MgGeP2 (space group P-4m2) (at 300 K) was studied in DFT-r2SCAN, where its median MFP of heat-carrying phonons equals 100 nm, its median group velocity vg of the heat carriers equals 3.2 km s⁻¹ and its thermal-conductivity-weighted median phonon lifetime equals 29 ps. Li3AuS2 (space group Ibam) (at 300 K) was studied in DFT-r2SCAN, where its median MFP of heat-carrying phonons equals 54 nm, its median group velocity vg of the heat carriers equals 1.9 km s⁻¹ and its thermal-conductivity-weighted median phonon lifetime equals 28 ps.